{"compound": "Mg5PdIn", "space_group": "P4/mmm", "system": "Hg substituting for In, 1 in 4", "method": "hybrid DFT (HSE06)", "D(E) averaged from about 0.4 eV below to about 0.4 eV above E_F [states/eV per atom]": 0.318}
{"compound": "MgFe2", "space_group": "P6_3/mmc", "system": "neutral iron vacancy (VFe) (site 2 of 2), 36-atom cell", "method": "DFT-PBEsol", "D(E) averaged from about 0.4 eV below to about 0.4 eV above E_F [states/eV per atom]": 1.006, "spin polarization near the Fermi level [%]": -10.93, "total spin magnetic moment of the cell [Bohr magnetons]": 37.81, "maximum local spin moment [Bohr magnetons]": 2.041}
{"compound": "TiNb5Al2C4", "space_group": "P3m1", "system": "Zr substituting for Nb (site 2 of 5), 1 in 20", "method": "DFT-PBEsol", "D(E) averaged from about 0.4 eV below to about 0.4 eV above E_F [states/eV per atom]": 0.331}
{"compound": "Fe3CoNi2Ge3", "space_group": "Amm2", "method": "HSE12", "D(E) averaged from about 0.4 eV below to about 0.4 eV above E_F [states/eV per atom]": 0.224, "spin polarization near the Fermi level [%]": -4.44, "maximum local spin moment [Bohr magnetons]": 3.202}
{"compound": "La2Pd4As3Te", "space_group": "P-4m2", "system": "bismuth atom occupying an arsenic lattice site (BiAs) (4-fold site), 16.7% Bi", "method": "DFT (r2SCAN)", "D(E) averaged from about 0.4 eV below to about 0.4 eV above E_F [states/eV per atom]": 0.437}
{"compound": "Ta3MoAs3P", "space_group": "Cm", "system": "neutral Ta vacancy (site 3 of 3), 24-atom cell", "method": "DFT (r2SCAN)", "D(E) averaged from about 0.4 eV below to about 0.4 eV above E_F [states/eV per atom]": 0.340}
{"compound": "Ti2Sn", "space_group": "P63/mmc", "system": "Ag substituting for Sn, 1 in 12", "method": "DFT (r2SCAN)", "D(E) averaged from about 0.4 eV below to about 0.4 eV above E_F [states/eV per atom]": 0.875}
{"compound": "Hf6PtTe2", "space_group": "P31m", "system": "neutral antisite tellurium on the hafnium sublattice (TeHf) (11-fold site), 27-atom cell", "method": "OFR2", "D(E) averaged from about 0.4 eV below to about 0.4 eV above E_F [states/eV per atom]": 0.633}
{"compound": "Ca2MgZnBi4", "space_group": "C2", "system": "Ga substituting for Zn, 1 in 4", "method": "DFT (r2SCAN)", "D(E) averaged from about 0.4 eV below to about 0.4 eV above E_F [states/eV per atom]": 0.209}
{"compound": "Y2Fe2CSi2", "space_group": "C2/m", "method": "DFT-PBEsol", "D(E) averaged from about 0.4 eV below to about 0.4 eV above E_F [states/eV per atom]": 0.483, "VRH shear modulus G [GPa]": 87.21, "isotropic Young's modulus in the Voigt–Reuss–Hill (VRH) scheme [GPa]": 216.3, "isotropic Poisson ratio (VRH)": 0.240, "aggregate compressional wave velocity V_P [km s⁻¹]": 6.700, "v_t (polycrystal) [km s⁻¹]": 3.918}
{"compound": "LaRh6Ge4", "space_group": "P-6m2", "system": "silicon atom occupying a germanium lattice site (SiGe) (9-fold site), 25% Si", "method": "DFT (r2SCAN)", "D(E) averaged from about 0.4 eV below to about 0.4 eV above E_F [states/eV per atom]": 0.370}
{"compound": "NbIr", "space_group": "Pmma", "system": "zinc atom occupying an iridium lattice site (ZnIr) (site 1 of 2), 1 in 12", "method": "DFT-PBEsol", "remark": "doubtful: the average over energy may be far from the value at the Fermi level itself, and can even change the other way", "D(E) averaged from about 0.4 eV below to about 0.4 eV above E_F [states/eV per atom]": 0.818}